Calculated properties

When the (010) monoclinic ZnBi<sub>2</sub>F<sub>8</sub> surface [C2/m] (3.7-Å-thick slab) is calculated with DFT-HSE06, the surface energy is 0.3 J/m². We ran PET-OMat-S (machine-learned potential) on the (001) orthorhombic VCoSi surface [Pnma] (6.8-Å-thick slab) and found that its surface energy is 2.8 J/m². When the (100) tetragonal SrAu<sub>5</sub>Ga surface [I-4m2] (10.7-Å-thick slab) is calculated with DFT-r2SCAN, the surface energy is 0.8 J/m². We ran BLYP+D3(BJ) on the (100) orthorhombic RbCa<sub>2</sub>Cl<sub>5</sub> surface [Immm] (8.4-Å-thick slab) (remark: doubtful: it includes the strain energy of another functional's geometry) and found that its surface energy is 0.5 J/m². We ran PET-OMat-S (machine-learned potential) on the (001) surface of Pd3CuZn [Cmcm] (8.1 Å film) and found that its surface energy is 1.4 J/m². When the (10-11) rhombohedral VMo<sub>6</sub> surface [R-3m] (11.2-Å-thick slab) is calculated with DFT (LDA) (remark: doubtful: it includes the strain energy of another functional's geometry), the surface energy is 3.7 J/m². When the (0001) surface of Ag7Cu2 [R-3] (13.6 Å film) is calculated with DFT-r2SCAN, the surface energy is 0.9 J/m². When the (100) tetragonal SrCaSb surface [I4/mmm] (4.8-Å-thick slab) is calculated with MACE-MPA-0 (machine-learned potential), the surface energy is 0.4 J/m². When the (110) tetragonal NbRhAl<sub>2</sub> surface [P4/mmm] (6.2-Å-thick slab) is calculated with DFT (LDA) (remark: doubtful: it includes the strain energy of another functional's geometry), the surface energy is 2.2 J/m². We ran DFT-r2SCAN on the (100) surface of CuMoO4 [Cmcm] (8.4 Å film) and found that its surface energy is 1.6 J/m². We ran DFT-PBEsol on the (010) monoclinic PbSnSSe surface [Cm] (18.8-Å-thick slab) and found that its surface energy is 0.4 J/m². When the (110) surface of PtAg5 [P4/mmm] (8.0 Å film) is calculated with DFT-PBEsol, the surface energy is 1.3 J/m². When the (110) cubic SrAuBi surface [F-43m] (7.5-Å-thick slab) is calculated with DFT (LDA) (remark: doubtful: it includes the strain energy of another functional's geometry), the surface energy is 0.9 J/m². When the (11-20) rhombohedral BaNi<sub>3</sub> surface [R-3m] (10.2-Å-thick slab) is calculated with DFT-HSE06 (remark: doubtful: it includes the strain energy of another functional's geometry), the surface energy is 1.1 J/m². When the (100) tetragonal Cs<sub>2</sub>OsCl<sub>5</sub>Br surface [I4mm] (10.9-Å-thick slab) is calculated with DFT-PBEsol, the surface energy is 0.1 J/m². We ran DFT (LDA) on the (100) tetragonal KLi<sub>2</sub>SbSe<sub>4</sub> surface [I-42m] (3.5-Å-thick slab) (remark: doubtful: it includes the strain energy of another functional's geometry) and found that its surface energy is 0.4 J/m². When the (100) surface of BaCuAlSi2 [I-4m2] (8.7 Å film) is calculated with PET-MAD-S 1.6 (machine-learned potential), the surface energy is 0.9 J/m². We ran EAM (force field) on the (101) tetragonal W<sub>2</sub>Co surface [I4/mcm] (5.5-Å-thick slab) and found that its surface energy is 2.7 J/m². We ran MS0 on the (110) CsCl-type LaAg surface (15.9-Å-thick slab) (remark: doubtful: it includes the strain energy of another functional's geometry) and found that its surface energy is 0.8 J/m². We ran DFT-r2SCAN on the (001) orthorhombic Ta<sub>5</sub>NbW<sub>6</sub> surface [Immm] (13.6-Å-thick slab) and found that its surface energy is 3.1 J/m². We ran revTPSS on the (100) surface of RuAsSe [P21/c] (11.2 Å film) (remark: doubtful: it includes the strain energy of another functional's geometry) and found that its surface energy is 1.1 J/m². We ran DFT-HSE06 on the (100) tetragonal Sc<sub>6</sub>RuCo surface [I4/mmm] (8.9-Å-thick slab) (remark: doubtful: it includes the strain energy of another functional's geometry) and found that its surface energy is 1.4 J/m². When the (100) tetragonal Ni<sub>6</sub>SiS<sub>2</sub> surface [I4mm] (3.5-Å-thick slab) is calculated with DFT-HSE06 (remark: doubtful: it includes the strain energy of another functional's geometry), the surface energy is 1.2 J/m². When the (101) γ-SrRh<sub>2</sub>As<sub>2</sub> surface (19.1-Å-thick slab) is calculated with DFT-r2SCAN, the surface energy is 0.9 J/m².